DFT results

Calculations on F$_6$InY (space group Amm2) with r2SCAN+rVV10 yield an electron density-of-states effective mass of 0.63 m₀, a minimum directional electron effective mass of 0.53 m₀, a largest principal value of the conduction-band effective mass tensor of 0.81 m₀, an interband spacing to the next-higher band at the electron band edge of 4.16 eV, a hole density-of-states effective mass of 10.08 m₀ and a lowest hole effective mass in any crystal direction of 5.75 m₀.
Calculations on Li2TiF6 (space group P-31m) with r2SCAN+rVV10 yield an electron density-of-states effective mass of 28.35 m₀, a minimum directional electron effective mass of 18.72 m₀, a largest principal value of the conduction-band effective mass tensor of 25.76 m₀, an interband spacing to the next-higher band at the electron band edge of 0.09 eV, a hole density-of-states effective mass of 7.78 m₀ and a lowest hole effective mass in any crystal direction of 1.81 m₀.
With r2SCAN+rVV10, we obtain for double perovskite cesium sodium bismuth chloride an electron density-of-states effective mass of 1.75 m₀, a minimum directional electron effective mass of 0.66 m₀, a largest principal value of the conduction-band effective mass tensor of 0.66 m₀, an interband spacing to the next-higher band at the electron band edge of 0.96 eV, a hole density-of-states effective mass of 8.86 m₀ and a lowest hole effective mass in any crystal direction of 2.81 m₀.
With r2SCAN+rVV10, we obtain for ClF$_5$NaSb (space group P1) an electron density-of-states effective mass of 0.93 m₀, a minimum directional electron effective mass of 0.79 m₀, a largest principal value of the conduction-band effective mass tensor of 1.15 m₀, an interband spacing to the next-higher band at the electron band edge of 4.43 eV, a hole density-of-states effective mass of 16.28 m₀ and a lowest hole effective mass in any crystal direction of 5.21 m₀.
Calculations on Li2GeF6 (space group P-31m) with r2SCAN+rVV10 yield an electron density-of-states effective mass of 0.86 m₀, a minimum directional electron effective mass of 0.87 m₀, a largest principal value of the conduction-band effective mass tensor of 0.88 m₀, an interband spacing to the next-higher band at the electron band edge of 5.00 eV, a hole density-of-states effective mass of 33.15 m₀ and a lowest hole effective mass in any crystal direction of 6.60 m₀.
Calculations on O$_4$SiSn (space group Cmcm) with r2SCAN+rVV10 yield an electron density-of-states effective mass of 0.34 m₀, a minimum directional electron effective mass of 0.33 m₀, a largest principal value of the conduction-band effective mass tensor of 0.38 m₀, an interband spacing to the next-higher band at the electron band edge of 3.98 eV, a hole density-of-states effective mass of 1.96 m₀ and a lowest hole effective mass in any crystal direction of 0.84 m₀.
Calculations on Li2SnF6 (space group P-31m) with r2SCAN+rVV10 yield an electron density-of-states effective mass of 0.80 m₀, a minimum directional electron effective mass of 0.81 m₀, a largest principal value of the conduction-band effective mass tensor of 0.81 m₀, an interband spacing to the next-higher band at the electron band edge of 5.00 eV, a hole density-of-states effective mass of 23.65 m₀ and a lowest hole effective mass in any crystal direction of 6.52 m₀.
Calculations on Cl$_6$Rb$_2$Si (space group Fm-3m) with r2SCAN+rVV10 yield an electron density-of-states effective mass of 0.55 m₀, a minimum directional electron effective mass of 0.57 m₀, a largest principal value of the conduction-band effective mass tensor of 0.57 m₀, an interband spacing to the next-higher band at the electron band edge of 3.14 eV, a hole density-of-states effective mass of 7.64 m₀ and a lowest hole effective mass in any crystal direction of 2.12 m₀.